Calculated properties

Compound, Space group, Theory, Shear modulus (VRH average) [GPa], E_VRH [GPa], C11 [GPa], C12 [GPa], C13 [GPa], C33 [GPa]
CrTeO6, "P4mm, tetragonal", PET-OMat-S (machine-learned potential), 42.85, 115.0, 249.3, 129.7, 28.52, 239.1
Mo2Al3, "I4/mmm, tetragonal", PET-MAD-S 1.6 (machine-learned potential), 67.44, 174.6, 178.9, 137.2, 85.36, 314.9